{"formula": "an isolated pair of neutral I and Bi atoms", "case": "lowest electronic state found, relative to the separate atoms", "xc": "scalar-relativistic MP2", "remark": "not checked against measurements; lacks spin-orbit coupling, which matters here", "potential energy of interaction with the atoms 2 Å apart [eV]": 5.781, "potential energy of interaction with the atoms 2.2 Å apart [eV]": 0.947, "potential energy of interaction with the atoms 2.4 Å apart [eV]": -1.243, "potential energy of interaction with the atoms 2.6 Å apart [eV]": -2.066}
{"formula": "single Zn atom on suspended single-layer 1H-WSe₂ with one V_Se in the top face", "xc": "RPBE on r²SCAN+rVV10 geometries", "remark": "not checked against measurements; a trap on the path costs more to leave", "Ea for penetration of the sheet from above, from the landing site [eV]": 4.38, "ΔE‡ for upward passage through the sheet, relative to the landing site on the lower face [eV]": 4.40}
{"formula": "HF* + O* → OH* + F* on Mo(321)", "xc": "harmonic transition-state theory on optB88-vdW//rev-vdW-DF2", "remark": "the same calculation in rev-vdW-DF2 missed its lab check on barriers", "log10 of the forward rate constant in s⁻¹ at 200 °C, per site at unit coverages": 12.3, "log10 of the forward rate constant in s⁻¹ at 300 °C, per site at unit coverages": 12.2, "log10 of the forward rate constant in s⁻¹ at 400 °C, per site at unit coverages": 12.2, "log₁₀(k_−1/s⁻¹), reverse step, per site with θ = 1 for each reacting adsorbate, T = 300 °C": 0.8}
{"formula": "aqueous half-reaction [WO(OH)(H2O)4]²⁺ + e⁻ ⇌ [W(OH)3(H2O)3]⁺", "xc": "ωB97M-V/SMD//B3LYP-D4 with 12 explicit outer waters", "remark": "the method's mean absolute error on like measurements is 0.19 V", "standard potential E° vs. SHE [V]": -0.72}
{"formula": "Ag", "sg": "Fm-3m", "case": "substitutional As on the Ag site at the (111) intrinsic stacking fault", "xc": "RPBE on rescaled r²SCAN geometries (VASP)", "remark": "not checked against measurements", "E_seg at the site nearest the fault plane, negative for binding [eV]": -0.024}
{"formula": "Sn-doped ZnO (P63mc, 2.78% of Zn sites substituted, 1.2×10²¹ cm⁻³)", "case": "neutral dopants on a regular lattice, r2SCAN cell of the dopant-free crystal, SOC off", "xc": "HSE06 on r²SCAN geometries", "remark": "not checked against measurements", "theoretical undoped host band gap [eV]": 2.514, "theoretical E_LUMO − E_HOMO of the doped cell over the sampled k-points [eV]": 1.144}
{"formula": "180° wall between polar domains on the (10-10) plane of wurtzite Al₀.₉₁₇B₀.₀₈₃N", "case": "IDB* zigzag wall, one random alloy configuration, 216-site supercell", "xc": "LDA on r²SCAN+rVV10 geometries", "remark": "not checked against measurements", "domain wall energy density [mJ/m²]": 256, "mean domain-wall motion barrier (rigid planar wall, one step) [mJ/m²]": 497}
{"formula": "gas-phase silylation reaction Co(CH₂CHCH₂)(CO)₃ + SiH₄ → Co(SiH₃)(CO)₃ + CH₃CHCH₂", "xc": "ωB97M-V//ωB97X-D3(BJ)", "remark": "not checked against measurements", "ΔH_rxn at 298 K [kJ/mol]": 33.8, "reaction Gibbs energy ΔrG at 100 °C and 1 bar [kJ/mol]": 12.4, "reaction Gibbs energy ΔrG at 200 °C and 1 bar [kJ/mol]": 6.9, "reaction Gibbs energy ΔrG at 300 °C and 1 bar [kJ/mol]": 1.5, "reaction Gibbs energy ΔrG at 400 °C and 1 bar [kJ/mol]": -3.8}
{"formula": "adsorbate-free TiN(100)", "case": "ordered monolayer of the carboxylic acid C7H6O2 (R-COOH → RCOO* + ½ H2, R = phenyl), molecular coverage 3.74 nm⁻², 1 per periodic cell", "xc": "r²SCAN+rVV10 on rev-vdW-DF2 geometries", "remark": "this kind of calculation missed its lab check; such changes were mostly too negative", "change in work function after coating (Δφ) [eV]": -0.08}
{"formula": "iridium oxide (IrO₂)", "sg": "P4₂/mnm", "case": "rutile-type structure, in tension along [100], other stresses relaxed", "xc": "r²SCAN", "remark": "run without spin, though a magnetic state lies lower at the highest stress", "d(Ir–O) of the most stretched bond at tensile strain ε = 27.5% [Å]": 2.126, "d(Ir–O) of the most stretched bond at tensile strain ε = 30% [Å]": 2.162, "d(Ir–O) of the most stretched bond at tensile strain ε = 32.5% [Å]": 2.207, "d(Ir–O) of the most stretched bond at tensile strain ε = 35% [Å]": 2.250, "d(Ir–O) of the most stretched bond at tensile strain ε = 37.5% [Å]": 2.306}
{"formula": "isolated system of one neutral argon atom and one neutral tellurium atom", "case": "spin treatment: unrestricted, state: lowest found", "xc": "scalar-relativistic r²SCAN", "number of unpaired electrons (nα − nβ) at r = 1.2 Å": 0.00, "number of unpaired electrons (nα − nβ) at r = 1.3 Å": 0.00, "number of unpaired electrons (nα − nβ) at r = 1.4 Å": 0.00, "number of unpaired electrons (nα − nβ) at r = 1.5 Å": 0.00, "number of unpaired electrons (nα − nβ) at r = 1.6 Å": 0.00, "number of unpaired electrons (nα − nβ) at r = 1.8 Å": 0.00}
{"formula": "amorphous SiO₂ with 4.1×10¹⁴ OH/cm²", "case": "reaction O-H* + AlMe3 → O-AlMe2* + CH4 (AlMe3 = trimethylaluminium) at a full inhibitor layer of (dimethylamino)trimethylsilane (bound by SiMe3(NMe2) + H* → SiC3H9* + C2H7N; 2.8 per nm²), less one molecule per cell,, 1.45 nm² of surface per supercell", "xc": "r²SCAN+rVV10", "remark": "not checked against measurements; one patch of a glass that a learned potential made; the slab has a lower form", "energy of the transition state with respect to the separated reactants [eV]": -0.33, "activation energy Ea referenced to the adsorbed state [eV]": 0.63, "shift of the transition-state energy by the inhibitor, inhibited less uninhibited surface, each at its best site [eV]": 0.58, "ΔE_rxn (separated reactants → adsorbed products) [eV]": -2.65, "energy of the separated products relative to the separated reactants [eV]": -2.45}
{"formula": "Ta in place of Hf paired with N in place of O at the 180° domain wall on (010) in polar orthorhombic (Pca21) Hf0.5Zr0.5O2", "case": "with the tetragonal pattern reversed and the polar layers in register, which is locally Pbca, cations ordered in planes that alternate along c, charge 0, defect at (0, 0, 0) and (0.25, -0.25, 0.25) of the non-polar parent's cell, 3-fold O site, one defect per 53 Å² of wall", "xc": "PBEsol on r²SCAN+rVV10 geometries", "remark": "not checked against measurements", "E_bind (defect–wall, positive when attractive) [eV]": 0.080, "absolute value of the defect energy difference between the two domains [eV]": 0.000}
{"formula": "Li₅In₄ intermetallic", "sg": "P-3m1", "case": "crystal structure from r2SCAN", "xc": "r²SCAN + Boltzmann transport with a constant mean free path", "remark": "not checked against measurements", "transverse orbital magnetoresistance Δρ/ρ at Bλ = 100 T nm (averaged over three axes) [%]": 1.7, "transverse orbital magnetoresistance Δρ/ρ at Bλ = 1000 T nm (averaged over three axes) [%]": 34, "longitudinal orbital MR (three-axis average, field × mean free path = 100 T nm) [%]": 0.86, "longitudinal orbital MR (three-axis average, field × mean free path = 1000 T nm) [%]": 27}
{"formula": "diamond cubic Si", "case": "Tc substitutional, most stable configuration of each charge state", "xc": "DD-r²SCAN", "isotropic elastic dipole in charge state -1 with the Fermi level at the VBM (positive for lattice expansion) [eV]": -0.3}
{"formula": "adlayer of IrCp on Ir(211)", "case": "slab area 1.09 × 10⁻¹⁴ cm² per cell", "xc": "RPBE//rev-vdW-DF2", "remark": "not checked against measurements; at best metastable in rev-vdW-DF2; a forced packing, past saturation", "adsorbate formation energy averaged over the layer, 4.6 nm⁻², with chemical potentials set by Ir(s), CH₄(g) and H₂(g) [eV]": 6.92}
{"formula": "N₂H₄* → NH₂NH* + H* on Ru(10-15)", "xc": "r²SCAN+rVV10//rev-vdW-DF2", "remark": "not checked against measurements", "reaction energy for separately adsorbed reactants and products [eV]": -0.62}
{"formula": "[GeF(OH)₃(H₂O)](aq)", "case": "TBPY-5 geometry, singlet spin state", "xc": "B3LYP-D4/C-PCM with no outer waters", "Ge-F distance [Å]": 1.814, "Ge–OOH distance [Å]": 1.784, "r(Ge–O_water) [Å]": 2.150}
{"formula": "In-Ga-Zn oxide (amorphous, 1:1:2 metal atomic ratio)", "case": "H atom (neighbours In at 2.19 Å (which has 5 O); nearest O at 2.55 and 2.68 Å; H at 0.787 Å) at an O vacancy holding two H (charge +1; as H2; the missing O was bonded to 2 In and 2 Zn; nearest metals In at 2.1 Å, Zn at 2.3 Å, In at 2.6 Å, Zn at 3.0 Å and Ga at 3.4 Å)", "xc": "HSE06 on r²SCAN geometries", "remark": "not checked against measurements; a learned potential made the glass; it may ionize in a larger cell; this form is never the stable one in HSE06", "isotropic hyperfine coupling a_iso(¹H) [MHz]": -22.1, "A_min(¹H) (hyperfine principal value of smallest magnitude) [MHz]": 4.0, "A_mid(¹H) (hyperfine principal value of intermediate magnitude) [MHz]": -34.5, "¹H HFCC (largest-magnitude principal component) [MHz]": -35.9}
{"formula": "gas-phase insertion reaction of SiH₂ with MoOCl₃ giving MoO(SiH₂Cl)Cl₂", "xc": "ωB97X-D3(BJ)", "transition-state entropy at 298 K and 1 bar (relative to the separated reactants, doublet path, step 2 of 2) [J/(mol K)]": -172.0, "zero-point contribution to the transition-state enthalpy (relative to the separated reactants, doublet path, step 2 of 2) [kJ/mol]": 15.8}
{"formula": "unpassivated clean GaAs(110) surface", "case": "reaction AsH3(g) → AsH2* + H* (dissociative adsorption; AsH2 goes to the Ga atom and H to the As atom) at two top atoms that surface each other across a trough (bare Ga and bare As), slab model with a 1.35 nm² lateral cell", "xc": "r²SCAN+rVV10", "R(As-Ga) in the transition-state geometry, new bond [Å]": 2.48, "R(H-As) in the transition-state geometry, new bond [Å]": 1.72, "TS bond length of the As–H bond that is cleaved [Å]": 1.94, "lower bound on the magnitude of the imaginary frequency at the transition state [1/cm]": 505}
{"formula": "bilayer HfS₂ stacked AbC AcB with one layer rotated in plane by 180°", "case": "+2% in-plane biaxial strain, sites labeled bottom to top, uppercase for anions and lowercase for cations", "xc": "r²SCAN+rVV10", "remark": "not checked against measurements", "vertical distance between the nearest atomic planes of adjacent layers [Å]": 3.096, "Δφ (electrostatic potential in vacuum, above minus below) [mV]": 15.5, "in-plane rigid-layer mode frequency [1/cm]": 13.5, "layer-breathing phonon frequency with the layers treated as rigid [1/cm]": 30.4, "mean on-site electrostatic potential of the top layer with respect to that of the bottom layer [mV]": 9.9, "transferred electron density Δn (bottom layer → top layer) [×10¹² cm⁻²]": -0.38}
{"formula": "In-Ga-Zn oxide (amorphous, 2:1:1 metal atomic ratio)", "case": "13 non-hydroxyl O atoms (those within 4 Å of the defect) at interstitial H (charge +1; as a hydroxyl; nearest metals Zn at 2.2 Å, Ga at 2.4 Å, Zn at 2.4 Å, In at 2.6 Å and In at 2.8 Å)", "xc": "r²SCAN", "remark": "not checked against measurements; a learned potential made the glass; without the cell's charged background, about 0.2 eV higher per unit of positive charge", "initial-state contribution to the mean oxygen 1s binding-energy shift from the same atoms in the absence of the defect [eV]": 0.14}
{"formula": "polar orthorhombic (Pca21) ZrO₂ with Ge on 6.25% of the cation sites", "case": "single-domain (001) epitaxial film at +2% in-plane biaxial strain, single Zr₃₀Ge₂O₆₄ SQS, 1 ∥ long axis, 3 ∥ polarization defined relative to the fluorite phase", "xc": "GGA-PBEsol", "remark": "not checked against measurements", "stiffness matrix element C11 [GPa]": 206, "stiffness matrix element C22 [GPa]": 335, "stiffness matrix element C33 [GPa]": 332, "stiffness matrix element C23 [GPa]": 118, "stiffness matrix element C13 [GPa]": 69, "stiffness matrix element C12 [GPa]": 68}
{"formula": "cubic BAs", "case": "C substitutional on B, defect charge +1, concentration 1e20 cm⁻³, carrier-phonon scattering not included", "xc": "HSE06 (partly with r²SCAN force constants) + T-matrix and Boltzmann transport", "remark": "the same calculation in r2SCAN missed its lab check on dopants that give free carriers", "lattice contribution to the thermal conductivity at 200 K [W m⁻¹ K⁻¹]": 984, "lattice contribution to the thermal conductivity at 400 K [W m⁻¹ K⁻¹]": 595, "lattice contribution to the thermal conductivity at 600 K [W m⁻¹ K⁻¹]": 380}
{"formula": "Si on In's site with added H near the interface of amorphous HfO2 on amorphous In3GaZn2O8", "case": "3.3 Å into the amorphous In3GaZn2O8 from interface 1", "xc": "r²SCAN", "remark": "one site in one model; not checked against measurements", "E_bind (> 0 if bound) relative to interstitial H 6.3 Å into amorphous In₃GaZn₂O₈, EF at VBM (a-In₃GaZn₂O₈) [eV]": 0.04, "EB, positive when bound, relative to interstitial H 6.3 Å deep in amorphous In₃GaZn₂O₈, EF at the centre of the amorphous In₃GaZn₂O₈ gap [eV]": 0.04, "binding energy versus interstitial H 6.3 Å into amorphous In₃GaZn₂O₈, positive if bound, n-type limit with EF at the a-In₃GaZn₂O₈ CBM [eV]": 0.04}
{"formula": "wurtzite GaN with Mg on 12.5% of the cation sites and compensating vacancies on 4.17% of the N sites", "case": "stress-free, one quasi-random Ga42Mg6N46 cell", "xc": "HSE", "remark": "not checked against measurements", "cell length a [Å]": 3.219, "lattice parameter c [Å]": 5.209}
{"formula": "otherwise clean 2×1-reconstructed Si(001) with one Ge atom at the closest like top site that shares no bond with the site", "case": "reaction PH2* → PH* + H* (decomposition of an adsorbed fragment; the group's H moves to a surface Si atom that is two bonds from its site, and its P atom bonds to a surface Ge atom that is two bonds from its site) at the two atoms of one dimer (Si-PH2 and Si-H), slab model with a 2.36 nm² lateral cell", "xc": "r²SCAN+rVV10", "remark": "a bare dimer is flat rather than buckled in some state; its electronic state is in doubt", "length of the newly formed H-Si bond in the product [Å]": 1.49, "length of the newly formed P-Ge bond in the product [Å]": 2.48}
{"formula": "vacant O site near the junction of HfO₂ with the (001) surface of Si", "case": "interface no. 2, lower (001) face of Si/amorphous HfO₂, 6.6 Å from the interface into the HfO₂, site coordinated by 3 Hf", "xc": "TASK", "remark": "one site in one model; a lower structure may be missing; the same calculation in HSE06 missed its lab check", "effective electron correlation energy, U_eff, of the defect in charge state +1 [eV]": -0.32}
{"formula": "5-cation-layer free-standing (111) slab of cubic P-43m ZrO₂", "case": "in-plane lattice relaxed, with areas as cut, bare, held to its symmetry", "xc": "PBEsol on r²SCAN+rVV10 geometries", "remark": "not checked against measurements; keeps its phase only while its symmetry is held", "surface energy (mean of both faces) [J/m²]": 1.0, "ΔE vs. bulk monoclinic (P21/c) [meV per cation]": 374.4, "absolute electrostatic potential energy difference between the vacuum regions on either side of the slab [eV]": 0.09}
{"formula": "AlCl₃ on aminated m-HfO₂(001) (3.8 bridging NH₂ and 3.8 bridging OH per nm²)", "case": "non-dissociative adsorption, θ = 0.95 nm⁻²", "xc": "rev-vdW-DF2//r²SCAN+rVV10", "remark": "not checked against measurements; counts from the monomer, though the vapour can be largely dimers; the surface is metastable, as it has a lower form", "E_ads (negative for stable adsorption) [eV]": -2.23}
{"formula": "interstitial Ba atom in amorphous hydrogenated silicon nitride, a-SiN:H, containing 20 at.% H", "case": "average of the lowest-energy sites of the cells", "xc": "r²SCAN", "remark": "not checked against measurements; the glass is a bond-switching model; the guest binds to a flaw of the glass in some cells", "(+2/0) thermodynamic transition level above the valence band edge [eV]": 1.75}